Task: estimate the r2SCAN+rVV10 result for tetragonal tin zinc oxide SnZnO2 (space group P4mm).
Answer: electron effective mass m* 0.52 m0